Computed values

| Crystal | Space group | Case | Method | Remark | DOS near EF (about ±0.4 eV) [states/eV per atom] |
|---|---|---|---|---|---|
| HfSnSe4 | - | sheet | rSCAN | - | 0.174 |
| hexagonal YAuSn | #186 | substitutional cadmium on the gold site, 25% Cd | DFT (LDA) | - | 0.335 |
| orthorhombic BiSbTe3 | #71 | substitutional arsenic on the tellurium site (next to 4 Bi and 2 Sb), 16.7% As | DFT-PBE | - | 0.560 |
| MoNbTe4 | P-6m2 | - | DFT-PBEsol | - | 0.463 |
| TaWTe4 | P-6m2 | neutral Te vacancy (next to 3 W), 24-atom cell | RPBE | doubtful | 0.505 |
| orthorhombic PtRu3Ni2Si3 | #38 | - | DFT-PBEsol | - | 0.671 |
| tetragonal NaAlSi | #129 | substitutional gallium on the silicon site, 1 in 8 | revTPSS | - | 0.183 |
| HfNbO4 | P-4m2 | neutral Li interstitial, 24-atom cell | DFT (LDA) | doubtful | 0.583 |
| monoclinic Ge5Si2C5 | #6 | neutral carbon vacancy (site 5 of 5), 24-atom cell | GFN1-xTB (tight binding) | - | 0.174 |
| ZrTi3Si8 | Cm | neutral Si-on-Ti antisite (site 1 of 2), 24-atom cell | DFT-PBE | - | 0.307 |
| SrHfSe6 | - | neutral selenium vacancy (4-fold site) in a sheet, 32-atom cell | DFT-PBE | doubtful | 0.341 |
| hexagonal ordered W0.5Mo0.5N | #194 | - | DFT-PBEsol | - | 0.387 |